C15 ScIr₂, r2SCAN structure by LAK + Boltzmann transport with a constant mean free path (remark: not checked against measurements; the lattice has imaginary phonons at 295 K in one or more functionals) => orbital MR (B ⊥ I, Bλ = 100 T nm, three-axis average) 4.2 %, orbital MR (B ⊥ I, Bλ = 1000 T nm, three-axis average) 94 %, longitudinal orbital magnetoresistance Δρ/ρ at Bℓ = 100 T nm, averaged over three axes 1.3 %, longitudinal orbital magnetoresistance Δρ/ρ at Bℓ = 1000 T nm, averaged over three axes 17 %
Lu2CoGa8 [P4/mmm], r2SCAN structure by HSE06 + Boltzmann transport with a constant mean free path (remark: not checked against measurements) => orbital MR (B ⊥ I, Bλ = 100 T nm, three-axis average) 2.6 %, orbital MR (B ⊥ I, Bλ = 1000 T nm, three-axis average) 55 %, longitudinal orbital magnetoresistance Δρ/ρ at Bℓ = 100 T nm, averaged over three axes 1.1 %, longitudinal orbital magnetoresistance Δρ/ρ at Bℓ = 1000 T nm, averaged over three axes 11 %
cubic perovskite BaNbO3 [Pm-3m], r2SCAN structure by r2SCAN + Boltzmann transport with a constant mean free path (remark: not checked against measurements) => orbital MR (B ⊥ I, Bλ = 100 T nm, three-axis average) 0.41 %, orbital MR (B ⊥ I, Bλ = 1000 T nm, three-axis average) 13 %, longitudinal orbital magnetoresistance Δρ/ρ at Bℓ = 100 T nm, averaged over three axes 0.17 %, longitudinal orbital magnetoresistance Δρ/ρ at Bℓ = 1000 T nm, averaged over three axes 2.2 %
Ca₂MgPt₂ [Immm], r2SCAN structure, axes a < b < c by HSE06 + Boltzmann transport with a constant mean free path (remark: not checked against measurements) => orbital MR (B ⊥ I, Bλ = 100 T nm, three-axis average) 1.0 %, orbital MR (B ⊥ I, Bλ = 1000 T nm, three-axis average) 29 %, longitudinal orbital magnetoresistance Δρ/ρ at Bℓ = 100 T nm, averaged over three axes 0.48 %, longitudinal orbital magnetoresistance Δρ/ρ at Bℓ = 1000 T nm, averaged over three axes 10 %